Calculated properties

optB86b-vdW run on Sc2AlN3 (space group I4/mmm) (remark: without LO-TO splitting) finished: highest zone-center phonon frequency = 711 cm-1
Stillinger-Weber (force field) run on HgZn3Se2Te2 (space group P3m1) (remark: without LO-TO splitting) finished: highest zone-center phonon frequency = 316 cm-1